Simulation summary

SCAN+rVV10 gives SrMg2Bi2 [Fmmm] a V/N of 30.3 Å³ per atom.
LDA predicts that InHgBi2P2 [Pm] has a V/N of 24.2 Å³ per atom.